Computed values

1. MoF6/θ-TaN(0001) with a full monolayer of NH on the next-layer N positions, coverage 1.12 per nm², intact: r²SCAN+rVV10 (remark: an idealized termination; a bond of the surface opens) d_min(Mo_ads-Ta_surf) 2.63 Å, d_min(F_ads-Ta_surf) 2.14 Å, shortest H-bond distance r(H···F), surface N-H donor 2.01 Å, largest change in d(Mo–F) from the free to the adsorbed molecule 0.294 Å